Computed values

At the r²SCAN+rVV10 level, PO(OMe)3 adsorbed on α-cristobalite SiO2(101) with 4.9 single silanols per nm² (coverage 0.61 per nm², intact) shows a shortest donor-H-to-acceptor distance in O-H···O hydrogen bonds from the surface of 1.64 Å, a largest-magnitude change in P-O bond length on adsorption (signed) of 0.021 Å and a largest-magnitude change in C-O bond length on adsorption (signed) of 0.012 Å.